DFT results

crystal; space group; case; theory; result; measured
In3SbS4; C2/m; -; r2SCAN+rVV10; "theoretical density 4.70 g/cm3; decomposition energy ΔE_d (compound minus competing phases) 44 meV/atom; cohesive energy of the solid 3.50 eV per atom"; -
triclinic PtN2O7; #2; -; r2SCAN+rVV10; cell volume per atom 12.7 Å³/atom; -
orthorhombic GeB2Se5; #59; -; r2SCAN+rVV10; net spin moment 0.00 Bohr magnetons per atom; -
rhombohedral Ni2O3; #167; -; r2SCAN+U+rVV10; net spin moment 0.40 Bohr magnetons per atom; -
Li3MoO5; R-3m; -; G₀W₀@r2SCAN; "minimum direct band gap E_g (G0W0 on r2SCAN) 5.43 eV; E_g,dir − E_g (G0W0 on r2SCAN) 0.00 eV"; -
Na2RuSbO6; R-3; -; r2SCAN; "theoretical density 4.81 g/cm3; decomposition energy ΔE_d (compound minus competing phases) 1 meV/atom; cohesive energy of the solid 4.40 eV per atom"; -
cubic GeO2; #227; -; r2SCAN; "theoretical density 5.31 g/cm3; decomposition energy ΔE_d (compound minus competing phases) 193 meV/atom; cohesive energy of the solid 4.81 eV per atom"; "GeO2 (amorphous): density = 3.65 g/cm³ (293 K); GeO2 (rutile, P42/mnm): cohesive energy = 4.928 eV per atom"
VFe2B4; Immm; -; r2SCAN; bulk modulus B_0 245 GPa; -
cubic Hf2MnIr(111) surface; #225; no spin; r2SCAN; surface energy γ 2.89 J/m²; -
SiO2; Ama2; -; r2SCAN; ΔH_f -3.01 eV per atom; SiO2 (α): formation enthalpy = -910.7 kJ/mol (single crystal, 298.15 K, calorimetry)
monoclinic Zr6Si; #12; -; r2SCAN; ΔH_f -0.30 eV per atom; -
orthorhombic TiTaCr; #74; -; r2SCAN; "theoretical density 9.86 g/cm3; decomposition energy ΔE_d (compound minus competing phases) 69 meV/atom; cohesive energy of the solid 5.31 eV per atom; electronic density of states at the Fermi level N(E_F) 0.85 per eV per atom"; -
triclinic Mg3Co9Si16O39(CN)F9; #1; -; r2SCAN+U; "theoretical density 2.65 g/cm3; decomposition energy ΔE_d (compound minus competing phases) 32 meV/atom"; -
orthorhombic Eu3Hf3Sb4; #51; -; r2SCAN; cell volume per atom 31.8 Å³/atom; -
monoclinic Bi5Fe7O18; #5; -; HSE06; calculated direct gap E_g^dir 2.70 eV; -
monoclinic SrLaFeTaO6; #7; -; r2SCAN+U; ΔH_f -3.16 eV per atom; -
Nb15Fe16Sb16; I-43m; -; r2SCAN; ΔH_f -0.20 eV per atom; -
Bi4Ni3S9; C2/m; -; r2SCAN+rVV10; net spin moment 0.00 Bohr magnetons per atom; -
triclinic Mn4FeCo7Zn8; #1; -; r2SCAN; cell volume per atom 12.7 Å³/atom; -
orthorhombic MnFeTe2; #51; -; HSE06; calculated band gap E_g 1.00 eV; -
rhombohedral (CO2)3(Cl2); #167; -; HSE06; calculated direct gap E_g^dir 4.36 eV; -
Co3B; Cmcm; (131) surface; r2SCAN; surface energy γ 2.59 J/m²; -
Ta3Si; I-4; -; r2SCAN; "modulus of elasticity in shear 91 GPa; Young's modulus E 240 GPa"; -
orthorhombic CrMnAsF; #59; -; r2SCAN+rVV10; net spin moment 0.02 Bohr magnetons per atom; -